First-principles data

formula & space group & system & theory & remark & result \\
\hline
Mg3ZnAl3 & P63/m & Sn substituting for Al, 1 in 12 & r²SCAN & - & lattice constant a 7.990 Å; lattice constant c 4.713 Å; mean distance from the doped site to its 12 nearest neighbours 3.014 Å; change in volume per atom 1.967 % \\
Au$_{7}$Zn & Fm$\bar{3}$m, cubic & In substituting for Zn, 1/4 substitution & MACE-MPA-0 (machine-learned potential) & - & substitution energy -0.05 eV \\
B$_{4}$ReU(0 1 0) slab & Cmmm, orthorhombic & 13.9 Å slab & r²SCAN & - & work function 3.09 eV \\
thortveitite-type As$_{2}$Mn$_{2}$O$_{7}$(1 1 0) slab & - & 15.7 Å slab & GGA-PBEsol & not the ground state & surface energy 0.43 J/m2 \\
ordered Ac$_{2}$Si$_{0.5}$Ge$_{0.5}$I$_{2}$ & P2/m, monoclinic & - & TASK & doubtful & hole mass (harmonic mean over directions) 0.840 m_e \\
CoC$_{4}$N$_{2}$H$_{4}$Cl$_{2}$ & Cmmm, orthorhombic & - & PBEsol+SOC & - & magnetic moment 0.23 μB/atom \\
ordered PtS$_{0.25}$Se$_{1.25}$Te$_{0.5}$ & P3m1, trigonal & As substituting for Te (site 1 of 2), 1/6 substitution & r²SCAN+D3(BJ) & - & density of states within about 0.4 eV of the Fermi level 0.261 states/eV per atom \\
Pt$_{2}$SiY & Pnma, orthorhombic & Al substituting for Si, 1/8 substitution & HSE & - & substitution energy -0.07 eV \\
NbS & P3m1, trigonal & Mo substituting for Nb, 1/18 substitution & r²SCAN & - & substitution energy 1.46 eV \\
GaMn$_{2}$Zn & Fm$\bar{3}$m, cubic & - & GGA-PBEsol & - & magnetic moment 1.16 μB/atom \\
K2NiF4-type O$_{4}$Sr$_{2}$Ti(1 0 0) slab & - & 5.8 Å slab & HISS & - & calculated smallest direct gap 4.188 eV \\
BiBrSe & - & atomically thin sheet & r²SCAN+D3(BJ)-ATM & doubtful & electron affinity 4.48 eV \\
Ag$_{6}$Ga$_{8}$In & R$\bar{3}$, rhombohedral & neutral missing Ga atom (9-fold site), supercell size: 30 atoms & r²SCAN & - & mean outward shift of the defect site's first shell of neighbours -0.078 Å; largest shift of a host atom 0.280 Å \\
AgAuCsRbSSe & P1, triclinic & - & GGA-PBEsol & doubtful: it relaxed to a cell whose proportions differ from the given one's by over 8% & volume 36.3 Å³/atom \\
MnPt$_{2}$Zr(1 0 0) slab & I4/mmm, tetragonal & 6.0 Å slab & PBEsol+DMFT & - & largest lasting moment of a d shell in the paramagnet 4.068 μB; largest instantaneous moment of a d shell 4.127 μB \\
MgPd$_{14}$V & P4/mmm, tetragonal & - & GGA-PBEsol & - & density of states within about 0.4 eV of the Fermi level 1.181 states/eV per atom; spin polarisation near the Fermi level 4.71 %; largest spin moment on one atom 0.452 μB \\
Au$_{5}$Ti$_{3}$(1 1 0) slab & P4/mmm, tetragonal & 4.8 Å slab & GGA-PBEsol & - & density of states within about 0.2 eV of the Fermi level 1.000 states/eV per atom; spin polarisation near the Fermi level 19.67 %; largest spin moment on one atom 0.806 μB \\
HfS$_{2}$Se$_{2}$V & C2/m, monoclinic & - & MACE-MPA-0 (machine-learned potential) & doubtful: it includes the strain energy of another functional's geometry & formation energy -1.09 eV/atom \\
InAlSb2 & P-4m2 & neutral In vacancy, 32-atom cell, from the pure elements & PET-OMat-S (machine-learned potential) & - & formation energy 2.13 eV \\
CrHf$_{2}$In & P4/mmm, tetragonal & neutral O interstitial, 32 atoms per supercell, pure elements as reference & GGA-PBEsol & - & formation energy -1.94 eV \\
La3Zn2 & I4/mmm & - & vdW-DF3-opt2 & - & formation energy -0.26 eV/atom \\
Ag2 S1 Sc2 Se7 Ti2 & No. 8 & - & GGA-PBEsol & - & energy of mixing from ScAgTiS4 and ScAgTiSe4 in the Imma structure 3.352 meV/atom \\
ordered AlP$_{0.6}$As$_{0.4}$(1 0 0) slab & C2, monoclinic & 8.8 Å slab & r²SCAN & - & surface energy 1.59 J/m2 \\
AuPd$_{3}$Sb$_{8}$(0001) slab & R$\bar{3}$, rhombohedral & 3.8 Å slab & r²SCAN & - & surface energy 0.46 J/m2 \\